r2SCAN+rVV10 gives alpha-cristobalite silicon(IV) oxide (P4_12_12) a bulk modulus K of 18 GPa. In experiments on SiO2 (P41212), the bulk modulus is 16.4 GPa (α-cristobalite, 298 K, adiabatic).
r2SCAN+U predicts that a neutral Mn vacancy in ZnMnSi2O6 (C2/c) has a change in total cell magnetization due to one vacancy of 7 μ_B.
r2SCAN meta-GGA gives the (11-1) facet of Dy4Te3S4 (C2/m) a surface formation energy of 0.39 J m-2.
derived from HSE06, and from the study of doping limits (r2SCAN+rVV10, against HSE06's band edges) predicts that β-Ga2Se3 (Cc) has a separation of the n-type and p-type Fermi-level pinning energies of 2.12 eV.